Crystal & Space group & Method & Result \\
\hline
C$_{2}$SiZr & #156 & SCAN+rVV10 & calculated electronic band gap 1.11 eV \\
Al$_{4}$Au$_{4}$HfZr$_{3}$ & #44 & r²SCAN+D3(BJ) & ΔE$_{f}$ -0.67 eV/atom \\